Computed values

crystal; system; method; remark; Marcus hole-capture barrier, q = -1 [eV]
w-aluminum nitride; aluminum–nitrogen divacancy, net spin 0 μB at charge 0 and 1 μB at charge -1; DD-r²SCAN; "a lower electronic state was found; other motions may carry the capture; such barriers missed their lab check, and real ones can be far lower"; 0.38